One impact of a neutral 50 eV Ar atom on α-quartz SiO2(0001) with 9.7 geminal silanols per nm², after adding 2.8 HCl per nm² (incident along the normal, on a line that passes 1.88 Å from Cl 2.1 Å above the top and 0.48 Å from H 0.6 Å above the top, slab at 0 K) was studied in r2SCAN molecular dynamics (remark: the total energy wasn't well conserved; the slab is thin for this impact; one trajectory, not a mean), where its residual kinetic energy of the retained atoms when the run ends at 347 fs equals 9.96 eV, its end-of-run PE gain (after 347 fs) equals 17.38 eV and its accumulated damping loss E$_{damp}$ to the surrounding solid at the last time step (t = 347 fs) equals 19.90 eV.
Within r2SCAN molecular dynamics, one impact of a neutral 25 eV Ar atom on (0001) surface of β-Si$_{3}$N$_{4}$ bearing 6.0 NH$_{2}$ and 6.0 NH per nm², with 6.0 NH$_{2}$ per nm² replaced by F (along the normal, straight-in line passing 0.14 Å from H (z = +0.7 Å) and 0.53 Å from N (z = −0.2 Å), z from the top, slab at 0 K) (remark: the total energy wasn't well conserved; one trajectory, not a mean) is found to have a residual kinetic energy of the retained atoms when the run ends at 298 fs of 4.91 eV, an end-of-run PE gain (after 298 fs) of 4.51 eV and an accumulated damping loss E$_{damp}$ to the surrounding solid at the last time step (t = 298 fs) of 12.01 eV.
One impact of a neutral 25 eV H atom on free monolayer of h-BN (incident along the normal, on a line that passes 0.71 Å from B at the top and 0.73 Å from N at the top, slab at 0 K) was studied in r2SCAN molecular dynamics (remark: one trajectory, not a mean), where its residual kinetic energy of the retained atoms when the run ends at 87 fs equals 2.17 eV, its end-of-run PE gain (after 87 fs) equals 1.91 eV and its accumulated damping loss E$_{damp}$ to the surrounding solid at the last time step (t = 87 fs) equals 0.11 eV.
Within r2SCAN molecular dynamics, one impact of a neutral 35 eV Ar atom on (100) face of Si$_{0.5}$Ge$_{0.5}$ with a dimer reconstruction of 2×1 periodicity and one chemisorbed chlorine per dimer atom (normal incidence (polar angle 0°), aim point 0.1 Å from the centre of the widest inter-atomic gap at the top, impact parameters 1.85 Å to Ge 1.2 Å below the top and 0.23 Å to Ge 2.5 Å below the top, slab temperature 0 K) (remark: the slab is thin for this impact; one trajectory, not a mean) is found to have a residual kinetic energy of the retained atoms when the run ends at 384 fs of 3.37 eV, an end-of-run PE gain (after 384 fs) of 10.52 eV and an accumulated damping loss E$_{damp}$ to the surrounding solid at the last time step (t = 384 fs) of 18.34 eV.
Within r2SCAN molecular dynamics, one impact of a neutral 25 eV Kr atom on clean (100) surface of silicon with buckled dimers in a p(2×2) arrangement (impacting along the normal, in-plane distances 1.79 Å from the uppermost Si and 0.84 Å from an Si 1.4 Å below the top, at 0 K) (remark: one trajectory, not a mean) is found to have a residual kinetic energy of the retained atoms when the run ends at 483 fs of 6.18 eV, an end-of-run PE gain (after 483 fs) of 8.29 eV and an accumulated damping loss E$_{damp}$ to the surrounding solid at the last time step (t = 483 fs) of 7.13 eV.